Calculations on NH₂ on N-precovered Rh(111) (6.0 N/nm²) (in-plane cell area 1.01 nm²) with rev-vdW-DF2 (remark: the layer has a lower arrangement that the search missed) yield a shortest bond from adsorbate N to surface Rh of 2.04 Å and a N-H bond length within the adsorbate of 1.02 Å. With rev-vdW-DF2, we obtain for NO on Al/Rh-terminated RhAl(110) a shortest bond from adsorbate N to surface Rh of 2.03 Å and a N-O bond length within the adsorbate of 1.19 Å.